Simulation summary

* Sr₁₁InSb₉ (Iba2, No. 45): r²SCAN+rVV10 hole eff. mass (a direction) 0.26 m_e, hole mass parallel to the c-axis 0.44 m_e, b-axis hole effective mass 0.97 m_e
* Ta₄Nb₄V (I4/mmm, No. 139): r2SCAN meta-GGA ρλ along the worst axis 11.7 ×10⁻¹⁶ Ω m²